DFT results

ordered Mg₀.₈Zn₀.₂S₀.₂Se₀.₈ in No. 1 / DFT (LDA) / energy of mixing from Zn5SSe4 and Mg5SSe4 in the I-4 structure: 7.430 meV/atom